NiPtCo6Fe6 [P4mm]
functional: GGA-PBE
mean atomic volume: 11.8 Å³/atom